Calculated properties

- amorphous Se0.69Ge0.26Si0.05: r²SCAN+rVV10 (remark: a learned potential made the glass) isochoric specific heat capacity from harmonic phonons at 100 K 0.216 J/g·K, isochoric specific heat capacity from harmonic phonons at 150 K 0.263 J/g·K, isochoric specific heat capacity from harmonic phonons at 200 K 0.288 J/g·K, isochoric specific heat capacity from harmonic phonons at 250 K 0.303 J/g·K, isochoric specific heat capacity from harmonic phonons at 300 K 0.311 J/g·K, isochoric specific heat capacity from harmonic phonons at 400 K 0.320 J/g·K
- amorphous SiGeOx (Si:Ge = 70:30): r²SCAN+rVV10 (remark: a learned potential made the glass; the cells have voids) electronic dielectric constant 2.30, static relative permittivity 4.40
- amorphous Ge0.34Te0.3Ga0.2Se0.16: r²SCAN+rVV10 (remark: a learned potential made the glass; this method failed its lab check; its conductivities tend to be low) harmonic (Allen-Feldman) thermal conductivity at 600 K 0.190 W/m·K
- amorphous SiBH (atomic ratio Si:B:H = 6:60:34, density 1.976 g/cm³): r²SCAN+rVV10 (remark: a learned potential made the glass) average Born effective charge of B -0.03 e, average Born effective charge of H -0.31 e, average Born effective charge of Si 2.32 e